First-principles data

1. Ba2OTe (space group I-42d): r2SCANh magnetization M 0.00 Bohr magnetons per atom